We ran r²SCAN on MnRu3 [P63/mmc] and found that its bulk modulus is 235 GPa.
When TlBiTe2 [R-3m, #166] is calculated with r²SCAN, the bulk modulus is 32 GPa.
We ran r²SCAN on NdGeF [Cmcm] and found that its bulk modulus is 95 GPa.
When YbAuIn [P-62m, #189] is calculated with r²SCAN, the bulk modulus is 74 GPa.
We ran r²SCAN on Li2AgIn [F-43m] and found that its bulk modulus is 49 GPa.
We ran r²SCAN on MgTi3N4 [Pm-3m, #221] and found that its bulk modulus is 270 GPa.
When β-CuB4O7 is calculated with r2SCAN+U, the bulk modulus is 227 GPa.
We ran r²SCAN on Tl2Te3 [Cc] and found that its bulk modulus is 17 GPa.
When Pd4SbAs [Cmc21, #36] is calculated with r2SCAN+rVV10, the bulk modulus is 151 GPa.
When Ho2Mn2C3 [C2/m, #12] is calculated with r²SCAN, the bulk modulus is 140 GPa.
We ran r2SCAN+rVV10 on elpasolite Cs2NaTbCl6 and found that its bulk modulus is 25 GPa.
When Sc2Ni3 [Cmce, #64] is calculated with r²SCAN, the bulk modulus is 130 GPa.
We ran r²SCAN on Nb2VC2 [R-3m, #166] and found that its bulk modulus is 247 GPa.
When Fe2Ni3 [C2/m, #12] is calculated with r²SCAN, the bulk modulus is 199 GPa.
We ran r²SCAN on marcasite-type RuP2 and found that its bulk modulus is 200 GPa.
When La7Pb3O2 [Cmmm, #65] is calculated with r²SCAN, the bulk modulus is 62 GPa.
When ZrFe4Si2 [Pnnm, #58] is calculated with r²SCAN, the bulk modulus is 149 GPa.
We ran r2SCAN+rVV10 on CaCuN [P4/mmm, #123] and found that its bulk modulus is 103 GPa.
We ran r²SCAN on Ag2CdGeTe2Se2 [C2, #5] and found that its bulk modulus is 45 GPa.
We ran r²SCAN on CuSbS [Pnma, #62] and found that its bulk modulus is 63 GPa.
We ran r²SCAN on HfNi2ZnAl4 [I4/mmm, #139] and found that its bulk modulus is 133 GPa.
When NiPtSi2 [Pmc21] is calculated with r²SCAN, the bulk modulus is 187 GPa.
We ran r²SCAN on NaPt4Ge2 [P42/mnm, #136] and found that its bulk modulus is 161 GPa.
We ran GGA-PBEsol on RbW2O6 [Fd-3m, #227] and found that its bulk modulus is 126 GPa.
We ran r²SCAN on cobaltite (CoAsS) and found that its bulk modulus is 143 GPa.
When CuMg2AlSe4 [Pmn21] is calculated with r²SCAN, the bulk modulus is 58 GPa.
We ran r²SCAN on CaSO3 [Pnma] and found that its bulk modulus is 69 GPa.
We ran r2SCAN+rVV10 on Sc4SbS3 [P63/mmc] and found that its bulk modulus is 98 GPa.
When TiTa3C4 [I4/mmm] is calculated with r²SCAN, the bulk modulus is 323 GPa.
We ran r²SCAN on EuIr2P2 [P3221, #154] and found that its bulk modulus is 150 GPa.
We ran r²SCAN on CsCu3S3 [Pm-3n, #223] and found that its bulk modulus is 70 GPa.
When matsubaraite (Sr4Ti5Si4O22) [C2/m, #12] is calculated with r²SCAN, the bulk modulus is 141 GPa.